Calculated properties

Compound & Symmetry & Method & Remark & Formation energy [eV/atom] \\
\hline
Ge7Si & P3m1 & DFT (PBE) & doubtful: it includes the strain energy of another functional's geometry & 0.0 \\